DFT results

antipolar o-Hf0.5Zr0.5O2 (Pbca) with 3.12% Zn cation substitution compensated by 1.56% vacancies on the O sublattice (clamped to the polar phase's (001) plane at -2% biaxial strain, in its own lowest orientation, one quasi-random Zr16Hf15ZnO63 cell) was studied in PBEsol (remark: not checked against measurements), where its smallest pseudocubic lattice constant equals 4.932 Å, its median of the three pseudocubic lattice parameters equals 5.131 Å and its max(apc, bpc, cpc) equals 5.237 Å. an excess Ru atom in non-crystalline WO3 (charge +4, mean over cells' lowest sites) was studied in r2SCAN (remark: a learned potential made the glass), where its net atomic charge of Ru from Bader analysis equals 1.98 e and its total magnetic moment equals 2 Bohr magnetons. Within r2SCAN, a free-standing 1.09 nm thick (112) film of NbP (I41md) (10 atomic layers, unlike faces with the top one Nb-terminated, with 3.4 Cl atoms/nm² adsorbed in an ordered layer on the top face) (remark: magnetic here, unlike the bulk, perhaps spuriously) is found to have an optimized spacing between layers 1 and 2, counted from the top surface of 0.195 Å, an optimized spacing between layers 2 and 3, counted from the top surface of 1.876 Å and an optimized spacing between layers 3 and 4, counted from the top surface of 0.395 Å. Within r2SCAN molecular dynamics, one impact of a neutral 50 eV Ar atom on Si0.5Ge0.5(100)-p(2×2) (clean, buckled dimers) (incident along the normal, on a line that passes 0.80 Å from Ge at the top and 1.81 Å from Ge 1.5 Å below the top, slab at 0 K, depths below the host's highest atom, negative above it) (remark: one trajectory, not a mean) is found to have an instantaneous slab kinetic energy (t = 316.9 fs) of 11.83 eV and an instantaneous slab kinetic energy (t = 652.9 fs) of 7.60 eV. bulk AlP (F-43m) in which 3.12% of the phosphorus sites are occupied by selenium (impurity density 7.6×10²⁰ cm⁻³) (periodic array of neutral dopants, at the undoped r2SCAN lattice, site symmetry -43m) was studied in r2SCAN (remark: not checked against measurements), where its avg. NN bond length at the Se atom equals 2.523 Å, its displacement of the Se atom from its ideal lattice site equals 0.00 Å and its ⟨dNN⟩ of the replaced atom in the pure host equals 2.372 Å. substitutional Al on an Ga site near the amorphous Al2O3/amorphous InGaZnO4 interface (2.6 Å into the amorphous InGaZnO4 from interface 2) was studied in HISS (remark: one site in one model; shallow levels aren't counted), where its only stable charge state within the gap of amorphous InGaZnO4 equals 0.00 e. Within PBEsol ΔSCF on r2SCAN geometries, the boron–gallium complex (B_Mg–Ga_Mg) in magnesium monoxide (Fm-3m) (charge +2, atom: B with 3 O at 1.41 Å and 3 Mg at 2.44 Å, part of the defect) (remark: such values missed their lab check, which had only other elements) is found to have a B 1s binding energy minus that of boron substituting for magnesium in charge state +1 of 0.27 eV. Within RPBE//rev-vdW-DF2, the reaction HfCpCl3* + SiI3* → HfCpCl2* + SiClI3* on Si-terminated HfSi(210) (axes b < c < a) (remark: this method puts whole depositions too far uphill; an adsorbate has partly split; a pose with a barely broken bond is lower) is found to have a reaction energy at infinite separation of the adsorbed species of 0.52 eV. The reaction N-H* + TiBr4 → N-TiBr3* + HBr (first ligand exchange) on (0001)-oriented beta-Si3N4 with surface concentrations of 6.0 NH2/nm2 and 6.0 NH/nm2 (1.50 nm² cell) was studied in HSE06-D3(BJ)//r2SCAN+rVV10 (remark: not checked against measurements), where its adsorption energy prior to reaction (negative values indicate binding) equals -1.24 eV, its E_rxn (non-interacting reactants to non-interacting products) equals -0.32 eV, its energy change on going from infinitely separated reactants to surface-bound products, before any desorb equals -0.53 eV and its gaseous product desorption energy equals 0.21 eV. Within r2SCAN ΔSCF, a Ga atom (neighbours O at 1.81, 1.81 and 1.84 Å; H at 1.57 Å; nearest metal Ga at 3.01 Å; 1.57 Å from the defect) at interstitial H (charge -1; as H on metal; nearest metals Ga at 1.6 Å, Ga at 1.8 Å, Zn at 2.8 Å, Ga at 3.1 Å and In at 3.2 Å) in non-crystalline In–Ga–Zn oxide with [In]:[Ga]:[Zn] = 1:4:1 (remark: not checked against measurements; a learned potential made the glass; usually not the lowest form at this charge; without the cell's charged background, about 0.2 eV higher per unit of positive charge) is found to have a Ga 2p XPS binding energy shift vs. the mean over Ga atoms in the defect-free film of -0.35 eV. Within r2SCAN, orthorhombic Hf0.5Zr0.5O2 (space group Pbca, antipolar) (clamped to the polar phase's (011) plane at +1% biaxial strain, in its own lowest orientation, one quasi-random Hf16Zr16O64 cell) (remark: not checked against measurements) is found to have a smallest pseudocubic lattice constant of 5.025 Å, a median of the three pseudocubic lattice parameters of 5.089 Å and a max(apc, bpc, cpc) of 5.319 Å. ZnSe (F-43m) with In on 3.12% of the Zn sites (6.9×10²⁰ cm⁻³) (periodic array of neutral dopants, at the undoped r2SCAN lattice, no spin-orbit coupling) was studied in TASK on r2SCAN geometries (remark: not checked against measurements; its carriers are neither clearly free nor bound), where its calculated centroid of the majority-spin In s-derived in-gap level, measured from the valence band maximum equals 2.57 eV, its calculated bottom of the majority-spin indium s level in the gap above the valence band edge equals 2.35 eV, its calculated upper band edge of the in-gap In s level (majority spin) above the VB edge equals 2.63 eV, its filling of the majority-spin In s level in the gap equals 100 % and its share on In of the majority-spin In s level in the gap equals 33 %. The hafnium–zinc complex (Hf_Ga–Zn_Ga) in monoclinic gallia (charge 0, on the Ga site with 6 O at 1.94 to 2.07 Å, atom: Zn with 6 O at 1.99 to 2.29 Å, part of the defect) was studied in PBEsol ΔSCF on r2SCAN geometries (remark: such values missed their lab check, which had only other elements), where its Zn 2p binding energy minus that of zinc substituting for gallium in charge state -1 equals 0.56 eV. The reaction Zn(CH3)2(g) + H* → ZnCH3* + CH4(g) (exchange with a surface group; the molecule's C atom bonds to the surface group's H atom, and the rest of the molecule stays on the surface) at a surface P atom on H-passivated InP(001) with a 2×2 reconstruction (one H on each dimer, 1.39 nm² cell) was studied in transition-state theory on r2SCAN+rVV10 (remark: not checked against measurements), where its log10 of the reaction rate per free site in s⁻¹ from the gas at 1 Torr and 400 °C equals -0.5, its log10 of the reaction rate per free site in s⁻¹ from the gas at 1 Torr and 550 °C equals 0.0, its log10 of the reaction rate per free site in s⁻¹ from the gas at 1 Torr and 700 °C equals 0.3, its log k (base 10, s⁻¹) referenced to the adsorbed state, T = 400 °C equals 5.9, its log k (base 10, s⁻¹) referenced to the adsorbed state, T = 550 °C equals 7.1 and its log k (base 10, s⁻¹) referenced to the adsorbed state, T = 700 °C equals 7.9. Within ωB97M-V/SMD//B3LYP-D4, Al-N bond oxidation in an aqueous medium with H2O2 as the oxidizing agent (AlN represented by an Al(OH)2(H2O)-NH2 cluster) (3 further explicit waters, etchant at 1 mol/L, multistep oxidation) (remark: this method missed its lab check; probably too high, as this functional overestimates saddles with a long O-O bond; the metal has fewer neighbors than in many solids, so may react far more easily than its film; the metal may hold too few waters; ωB97M-V's barriers on metals are below measured ones) is found to have a Gibbs free energy barrier at 25 °C (largest rise from the reactants or any preceding minimum) of 150.7 kJ/mol and a log10 of the reaction rate per bond in 1/s from the Eyring equation at 25 °C with 1 M etchant of -13.6. A Ga atom (bonded to 4 O; 3.12 Å from the defect) at interstitial H (charge -1; as H on metal; nearest metals In at 1.8 Å, In at 2.1 Å, In at 2.8 Å, Ga at 3.1 Å and In at 3.2 Å) in amorphous In-Ga-Zn oxide (In:Ga:Zn = 2:1:1) was studied in LAK on r2SCAN geometries (remark: such values missed their lab check; a learned potential made the glass; usually not the lowest form at this charge), where its ⁷¹Ga quadrupole coupling constant (C_Q) equals 15.8 MHz. h-BN-like BeO with 16.7% Mg substitution on the cation sublattice, layers constrained to be planar (stress-free, one quasi-random Be40Mg8O48 cell) was studied in r2SCAN+rVV10 (remark: not checked against measurements), where its total energy difference with respect to the wurtzite phase equals 252.4 meV per formula unit. Within LAK on r2SCAN geometries, an O atom (bonded to 4 In and 1 Zn at 2.10 to 2.53 Å) in non-crystalline In–Ga–Zn oxide with [In]:[Ga]:[Zn] = 2:1:3 (defect-free, quenched sample 7) (remark: such values missed their lab check; a learned potential made the glass) is found to have an electric quadrupole coupling constant C_Q of the O-17 nucleus of -0.69 MHz. an O vacancy with added H near the interface of Al2O3 on As-terminated GaAs(001) (1.8 Å into the amorphous Al2O3 from interface 1, the upper As-terminated (001) face of GaAs against Al2O3) was studied in r2SCAN (remark: one site in one model; this method missed its lab check), where its relaxed Al-H bond length, charge -1 equals 1.670 Å, its harmonic-approximation Al-H stretch wavenumber ν̃ at q = -1 equals 1571 cm⁻¹, its anharmonic ν(Al-H), q = -1 equals 1523 cm⁻¹, its harmonic ν̃(Al–D) for defect charge -1 equals 1131 cm⁻¹ and its anharmonic Al-D stretch wavenumber at charge state -1 equals 1106 cm⁻¹. the reaction CH3CCHC(CH2)O* → CH2CCHC(CH2)O* + H* on Ni/Si-terminated NiSi(010) (axes b < a < c) was studied in rev-vdW-DF2, where its C-H bond length in the transition state (breaking bond) equals 1.74 Å, its imaginary frequency of the transition state (magnitude, rigid slab) equals 772 cm⁻¹, its Bader charge on the adsorbate in the transition state (net) equals -2.10 e and its change in forward activation energy on including zero-point energy equals -0.15 eV. Within transition-state theory on rev-vdW-DF2//r2SCAN+rVV10, the reaction ZnEt* → Zn* + Et* (further dissociation; following ZnEt2 → ZnEt* + Et*; the grafted Zn is bonded to three Co of the surface) on pristine Co(0001) surface (0.84 nm² cell) (remark: not checked against measurements) is found to have a decadic logarithm of the kinetic constant for passing over the barrier, k in s⁻¹, at 100 °C of 1.4, a decadic logarithm of the kinetic constant for passing over the barrier, k in s⁻¹, at 200 °C of 3.7, a decadic logarithm of the kinetic constant for passing over the barrier, k in s⁻¹, at 300 °C of 5.3 and a decadic logarithm of the kinetic constant for passing over the barrier, k in s⁻¹, at 400 °C of 6.4. A Ga atom (bonded to 5 O at 1.84 to 2.00 Å) in amorphous In-Ga-Zn oxide (In:Ga:Zn = 1:2:1) (defect-free, quenched sample 8) was studied in LAK on r2SCAN geometries (remark: such values missed their lab check; a learned potential made the glass), where its ⁷¹Ga quadrupole coupling constant (C_Q) equals -8.6 MHz. The reaction Si-H* + Ta(NtBu)(NEt2)3 → Si-Ta(NtBu)(NEt2)2* + HNEt2 (ligand exchange on a hydrogen-ended surface) on Si(100)-2×1 fully terminated by H–Si–Si–H dimers (1.18 nm² cell) was studied in RPBE//r2SCAN+rVV10 (remark: not checked against measurements; crowded by its periodic images), where its barrier height ΔE‡ referenced to the adsorbed reactant state equals 1.02 eV, its transition state energy ETS referenced to the non-interacting reactants equals 1.55 eV and its reverse activation energy relative to the adsorbed products equals -0.40 eV. The recoil ejection of H2O from the surface of α-cristobalite SiO2(101) with 4.9 single silanols per nm² after addition of 1.2 HCl per nm² (kick along the outward normal to the group H2O as a whole, which has 1 O-Si bond to the surface and whose O lies 1.40 Å below the highest atom, 1.63 nm² cell at 0 K) was studied in RPBE on r2SCAN geometries (remark: not checked against measurements), where its unrelaxed removal energy of neutral H2O (all atoms fixed) equals 5.14 eV.